[r2SCAN+rVV10 with HSE06 band edges] 1L-MoS₂/1L-MoTe₂ (remark: this method failed a lab check: barrier for holes): barrier height for holes going from the bottom layer to the top layer = 1.10 eV
[r2SCAN+rVV10 with HSE06 band edges] 1L-MoS₂/1L-PtTeS (remark: this method failed a lab check: barrier for holes): barrier height for holes going from the bottom layer to the top layer = -0.208 eV
[r2SCAN+rVV10 with HSE06 band edges] ZrS2 on HfSe2 (remark: this method failed a lab check: barrier for holes): barrier height for holes going from the bottom layer to the top layer = 1.09 eV
[r2SCAN+rVV10 with HSE06 band edges] 1L-WSSe/1L-WSe₂ (remark: this method failed a lab check: barrier for holes): barrier height for holes going from the bottom layer to the top layer = -0.0113 eV
[r2SCAN+rVV10 with HSE06 band edges] 1L-Mo₀.₇₅W₀.₂₅Se₂/1L-PbI₂ (remark: this method failed a lab check: barrier for holes): barrier height for holes going from the bottom layer to the top layer = -1.26 eV
[r2SCAN+rVV10 with HSE06 band edges] 1L-MgAl₂S₄/1L-SnSe₂ (remark: this method failed a lab check: barrier for holes): barrier height for holes going from the bottom layer to the top layer = -0.561 eV
[r2SCAN+rVV10 with HSE06 band edges] HfSSe on MoTe2 (remark: this method failed a lab check: barrier for holes): barrier height for holes going from the bottom layer to the top layer = 1.03 eV
[r2SCAN+rVV10 with HSE06 band edges] 1L-MoSSe/1L-ZrSe₂ (remark: this method failed a lab check: barrier for holes): barrier height for holes going from the bottom layer to the top layer = -0.355 eV
[r2SCAN+rVV10 with HSE06 band edges] PtS2 on PtSe2 (remark: this method failed a lab check: barrier for holes): barrier height for holes going from the bottom layer to the top layer = 0.989 eV
[r2SCAN+rVV10 with HSE06 band edges] 1L-SiH/1L-HfNBr (remark: this method failed a lab check: barrier for holes): barrier height for holes going from the bottom layer to the top layer = -1.44 eV
[r2SCAN+rVV10 with HSE06 band edges] 1L-WS₂/1L-PtSTe (remark: this method failed a lab check: barrier for holes): barrier height for holes going from the bottom layer to the top layer = 0.806 eV
[r2SCAN+rVV10 with HSE06 band edges] 1L-ZrS₂/1L-WSSe (remark: this method failed a lab check: barrier for holes): barrier height for holes going from the bottom layer to the top layer = 1.71 eV
[r2SCAN+rVV10 with HSE06 band edges] 1L-MoSSe/1L-ZrS₂ (remark: this method failed a lab check: barrier for holes): barrier height for holes going from the bottom layer to the top layer = -1.37 eV
[r2SCAN+rVV10 with HSE06 band edges] 1L-Mo₀.₂₅W₀.₇₅S₂/1L-MoS₂ (remark: this method failed a lab check: barrier for holes): barrier height for holes going from the bottom layer to the top layer = -0.285 eV
[r2SCAN+rVV10 with HSE06 band edges] 1L-MoTe₂/1L-MoSe₂ (remark: this method failed a lab check: barrier for holes): barrier height for holes going from the bottom layer to the top layer = -0.473 eV
[r2SCAN+rVV10 with HSE06 band edges] PdSe2 on PtTe2 (remark: this method failed a lab check: barrier for holes): barrier height for holes going from the bottom layer to the top layer = 1.32 eV